formula  symmetry  case  theory  result
GaZnAsO  #29  -  HSE  calculated smallest direct gap 1.225 eV; hole mass (harmonic mean over directions) 1.067 m_e; shear modulus (Hill average) 42.63 GPa; Young's modulus (Hill average) 110.2 GPa; Poisson's ratio (Hill average) 0.293; longitudinal speed of sound in a polycrystal 5.091 km/s
AgK₃Rb₂O₂Te  #25  (100) biaxial strain, ε = +3%  HSE  calculated smallest direct gap 2.529 eV
BiCu₂LaO₂Se₂  #99  -  WC  calculated smallest direct gap 0.307 eV
Sn₂ZnC₃N₆  #12  at p = 16 GPa  HSE  calculated smallest direct gap 1.530 eV